LDA run on polar orthorhombic (Pca21) ZrO2 with Ce on 12.5% of the cation sites, (001) film at -2% biaxial strain, one quasi-random Zr28Ce4O64 cell, uniform polarization reversal with the polar and spacer layers swapping roles (remark: the same calculation in r2SCAN+rVV10 missed its lab check; real films switch at far lower fields) finished: Ec,int from the path's maximum slope, forward direction = 8.3 MV/cm, intrinsic switching field from the maximum slope of the energy path, backward = 8.6 MV/cm
r2SCAN on r2SCAN+rVV10 geometries run on Ir(111)-(2×2)-O (θ = 1/4, fcc sites), reacted Co(CO)3(NO) (split into C2CoNO3 (on Ir) and CO (on Ir and O)), adsorbed at an areal density of 0.98/nm² (remark: other products may be lower) finished: work function of the adsorbate-covered surface = 5.93 eV